Computed values

Task: estimate the DD-r2SCAN + one-dimensional multiphonon theory with HSE06 coupling result for a defect pair of a vanadium substitutional on silicon and a scandium substitutional on silicon in 4H-silicon carbide (both on k sites of Si, spin moment 1 μB in charge state -1 and 2 μB in charge state -2) (remark: the pair isn't bound at some charges; such values missed their lab check badly, and real capture can be far faster).
Answer: direct non-radiative multiphonon capture cross-section for electrons at 300 K, defect initially in charge state -1 3e-18 cm²

Task: estimate the PW6B95-D3(BJ)//ωB97X-D3(BJ) result for the gas-phase oxidative addition Ir(hfac)(CO) + CH3CH2I -> Ir(C2H5)(hfac)I(CO) (hfac = hexafluoroacetylacetonate) (hfac: hexafluoroacetylacetonate) (remark: the same calculation in ωB97M-V missed its lab check on activation energies; backside and radical paths weren't searched).
Answer: ΔH‡ (298 K, singlet path, vs. separated reactants) -74.1 kJ/mol

Task: estimate the HSE06 ΔSCF on r2SCAN+rVV10 geometries result for a Cl atom (bonded to Zr; 1.7 Å above the adsorbate-free surface's top heavy atom) of intact adsorbed ZrCl4 on bare non-crystalline Al2O3 (coverage 0.90 × 10¹⁴ cm⁻²) (remark: not checked against measurements; one small patch, and a learned potential made the glass; at best metastable, as a reacted form is lower).
Answer: Cl 2p3/2 binding energy minus that of Cl bonded to Zr in gaseous ZrCl4 -1.31 eV

Task: estimate the result of a mean-field microkinetic model on r2SCAN+rVV10//rev-vdW-DF2 (worse than guessing on published processes) for Ni thermal ALD process NiCl2/NH3/H2 on Ni(111) (doses: 10 Pa for 2 s then 100 Pa for 10 s then 100 Pa for 10 s, with 5 s purges) (remark: this model missed its lab check; depends on steps whose barriers are unknown; growth may be false or begin too cold, as the functionals may put it too far downhill).
Answer: lower bound of the atomic layer deposition temperature window, scanned over 50–400 °C 200 °C and top of the ALD temperature window over a 50 to 400 °C sweep 400 °C

Task: estimate the r2SCAN meta-GGA result for the point defect Pd_Al in PtAl2 (platinum dialuminide) (Fm-3m, #225).
Answer: QTAIM atomic charge q(Pd) -0.37 e, local magnetic moment on Pd 0 Bohr magnetons, defect relaxation volume 0.6 Å³, d_min(Pd-Pt) 2.65 Å and d_min(Pd-Al) 2.91 Å

Task: estimate the r2SCAN+rVV10 result for the ligand transfer Cl* + Hacac → acac* + HCl, which hands acac to the added Co atom (originally bonded to 4 Cl) on CoCl2(10-14) slab with one more CoCl2 unit (1.49 nm² supercell).
Answer: d(O–Co) of the new bond in the product 1.89 Å

Q: What does transition-state theory on RPBE//r2SCAN+rVV10 give for the reaction SiH4(g) → SiH3* + H* (dissociative adsorption; SiH3 goes to the Ga atom and H to the Sb atom) at two bonded surface atoms (bare Ga and bare Sb) on GaSb(110) surface without adsorbates (1.58 nm² supercell) (remark: r2SCAN+rVV10 missed its lab check on barriers)?
A: The log₁₀ of the rate of crossing the barrier from the gas, per free site, in s⁻¹, at p = 1 Torr and T = 400 °C is -6.2, the log₁₀ of the rate of crossing the barrier from the gas, per free site, in s⁻¹, at p = 1 Torr and T = 550 °C is -4.4 and the log₁₀ of the rate of crossing the barrier from the gas, per free site, in s⁻¹, at p = 1 Torr and T = 700 °C is -3.1.

Q: What does HSE06 hybrid DFT give for an N dangling bond (back-bonded to two Si atoms) with added F near the Si2N2O/Si(001) interface (within non-crystalline Si2N2O, 3.2 Å from interface no. 2) (remark: one site in one model)?
A: The spin-only total magnetic moment of the supercell, charge state 0 is 0.00 Bohr magnetons, the d_min of the F atom (bond to N, q = 0) is 1.398 Å and the intrinsic atomic orbital charge, F atom, q = 0 is -0.22 e.

Task: estimate the r2SCAN on r2SCAN+rVV10 geometries result for I41/amd TiO2 (anatase) as a freestanding (101) slab 4 cation layers thick (2×1 cell, 1 × (O → 2 Cl) on each face, 39 Å² cell) (remark: not checked against measurements).
Answer: E_surf (mean of both faces, relative to the crystal and free HCl and H2O at 0 K) 0.32 J m⁻², ΔE_rxn per O exchanged for 2 Cl (clean-slab reference, HCl consumed, H2O formed, negative if favored) -0.839 eV and absolute electrostatic potential energy difference between the vacuum regions on either side of the slab 0.00 eV

Task: estimate the HSE06 hybrid DFT result for a near-interface As vacancy at Al2O3 on As-terminated GaAs(001) (6.5 Å into the GaAs from interface 1, the upper As-terminated (001) face of GaAs against Al2O3, at a site bonded to 4 Ga) (remark: one site in one model; one charge is only metastable; this method missed its lab check; includes rebonding).
Answer: 1D configuration coordinate offset ΔQ, charge states +3/+1 14.8 amu^½ Å

Q: What does LAK on r2SCAN geometries give for an O atom (bonded to 2 Ga and 1 Zn; 3.01 Å from the defect) at an O vacancy holding one H (charge +1; as H on metal; the missing O was bonded to 1 In, 1 Ga and 2 Zn; nearest metals In at 2.0 Å, Zn at 2.1 Å, Zn at 2.3 Å, Ga at 2.5 Å and In at 3.6 Å) in amorphous mixed oxide of indium, gallium and zinc in the atomic proportions 3:2:1 (remark: such values missed their lab check; a learned potential made the glass; includes a lasting rearrangement of the glass)?
A: The nuclear quadrupole coupling constant C_Q of ¹⁷O is 5.61 MHz.

Q: What does r2SCAN+rVV10 give for Y- and Ta-codoped o-HfO2 (Pca2₁), Y at 6.25% and Ta at 6.25% of the cation sublattice ((001) film with εxx = εyy = -2% in the film plane, one Hf28Y2Ta2O64 SQS supercell, homogeneous reversal, former spacer layers carrying the polarization afterwards and former polar layers acting as spacers) (remark: this method missed its lab check; real films switch at far lower fields)?
A: The intrinsic switching field from the maximum slope of the energy path, forward is 17.7 MV/cm and the ideal coercive field from the steepest point of the switching energy profile, backward is 18.8 MV/cm.

Task: estimate the r2SCAN+rVV10 result for a Si dangling bond (backed by three Si, a centre of the Pb family) near the interface of Si4O5N2 on a Si(001) substrate (0.9 Å into the Si from interface 1, total charge 0, reaction: Si• + H2 → Si-H + H) (remark: one path at one site in one model; the same calculation in HSE06 missed its lab check).
Answer: total-energy change from separated reactants to separated products 1.44 eV

Task: estimate the ωB97M-V//ωB97X-D3(BJ) result for the gas-phase dissociative electron attachment e⁻ + Mn(CF3)(CO)5 → Mn(CO)5⁻ + CF3 (remark: not checked against measurements; far from the other functionals; the double hybrid and the other functionals disagree).
Answer: thermodynamic threshold energy at 0 K 0.45 eV

Q: What does dielectric-dependent r2SCAN hybrid on r2SCAN geometries give for Ga substituting for As at the As-core Lomer edge dislocation in GaAs (gallium arsenide) (F-43m, #216) (Burgers vector 1/2⟨110⟩, line along ⟨110⟩, glide plane (001), core structure: 5/7 ring, one defect per 16.0 Å of line) (remark: the same calculation in r2SCAN missed its lab check in Si; may be much too strong, as the cell's other dislocations add to the shear; includes the potential of a charged line, which depends on the cell; the crystal between the cell's cores is strongly sheared)?
A: The binding energy of the defect to the dislocation, positive for attraction, Fermi level 47% of the way from VBM to CBM, charge state -2 at the core vs -1 in the bulk is 1.49 eV.

Q: What does r2SCAN meta-GGA give for an unsupported 0.71-nm-thick nanosheet with (111) faces, made of Ag (silver) (Fm-3m, #225) (slab of 3 atomic layers, ordered F adlayer (6.9 atoms/nm²) on the top surface)?
A: The DOS(EF) normalised by the number of atoms in the conductor is 0.245 states/(eV atom).

Q: What does HSE06 hybrid DFT give for (O2)_i in a-Ga2O3 (void-adjacent site average) (remark: a learned potential made the glass; not checked against measurements; only 4 of 8 sites gave a value; it may sooner change its charge at most sites; a lower hop is often missed; one hop doesn't show how mobile it is; the sites that gave a value needn't be typical)?
A: The lowest barrier for an elementary O2 migration step at charge 0 is 2.81 eV.

Q: What does rev-vdW-DF2 give for the AbbA CbbC-stacked GaSe-type In2SSe bilayer, upper layer S-In-In-Se and lower layer Se-In-In-S from the bottom (site letters run upward through the stack, cations lowercase and anions uppercase) (remark: not checked against measurements; sensitive to the choice of valence shells)?
A: The relative energy with respect to AbbA BaaB stacking is -4.49 meV per unit cell and the interlayer spacing d (between the facing atomic planes) is 2.838 Å.

Task: estimate the TASK on r2SCAN geometries result for Ta_Sn-doped Zn2SnO4 (P4122) at 25% site fraction, 3.1×10²¹ Ta/cm³ (periodic neutral impurities, r2SCAN lattice of the undoped host, spin-orbit coupling neglected) (remark: not checked against measurements; dopant states pin the Fermi level, so the carrier count is an estimate).
Answer: valence-band shift ΔEv relative to the undoped crystal, aligned at the host cores -0.131 eV, retained spectral weight at the valence band maximum (VBM) 96 %, VBM weight on Ta 0.3 %, host-core-aligned shift of the conduction band minimum (CBM) with doping 0.111 eV, unfolded spectral weight of the conduction band minimum 92 % and percentage contribution of tantalum to the conduction band minimum (CBM) 2.0 %

Q: What does RPBE on r2SCAN+rVV10 geometries give for (001)-oriented polar orthorhombic HfO2 (space group Pca2_1) between short-circuited tungsten-terminated WN(0001) electrodes (sharp-interface monodomain model, 8 cation planes, WN (NiAs prototype) strained to the film's in-plane cell, cubic fluorite reference for P) (remark: the same calculation in r2SCAN+rVV10 missed its lab check; the electrode is strained by up to 6.7%; includes any change in the interface's bonding)?
A: The change in electron Schottky barrier height on polarization reversal (P away from minus toward the electrode) is -0.49 eV.

Q: What does r2SCAN+rVV10 give for a CuInP2S6-type monolayer of CuGaP2Se6 in its polar form (polar state with its dipole up, applied field given as D/ε0, vertical, positive upward, ions clamped) (remark: not checked against measurements)?
A: The slope of the potential step versus applied field (out-of-plane electronic polarizability per unit area divided by ε_0) is 5.43 Å.

Q: What does r2SCAN meta-GGA give for an O atom (bonded to 1 Ga and 2 Zn; 3.43 Å from the defect) at an O vacancy with one H 2.1 Å away (charge +1; as H on metal; the missing O was bonded to 3 Ga; the metals nearest to the vacant site are Ga at 1.9 Å, Ga at 2.2 Å, Ga at 2.4 Å, Zn at 2.6 Å and Zn at 2.7 Å) in non-crystalline Ga-Zn oxide of metal composition Ga:Zn = 1:2 (remark: such values missed their lab check; a learned potential made the glass)?
A: The nuclear quadrupole coupling constant C_Q of ¹⁷O is 5.66 MHz and the quadrupolar asymmetry is 0.24.

Task: estimate the HSE06 (relaxed in HSE06) + transition-state theory with r2SCAN prefactors result for interstitial H in amorphous Ga-Zn-O with an Ga/Zn atomic ratio of 2/1 (simulation cell of 168 atoms, sample ID 7) (remark: a learned potential made the glass; the activation energy is too high, to judge by measurements).
Answer: activation energy for defect diffusion (charge +1, 100–400 °C) 0.96 eV and lg(D0 / cm² s⁻¹), charge state +1, Arrhenius fit over 100–400 °C -2.6

Q: What does r2SCAN+rVV10 give for an ordered monolayer of NbOI2-type NbOClI with alternating Cl and I bridges whose metals pair up across Cl (in a form with the metals paired across the other halogen, from a polar start, on its own relaxed lattice) (remark: not checked against measurements)?
A: The energy referenced to the polar configuration is 52.89 meV per 8-atom cell.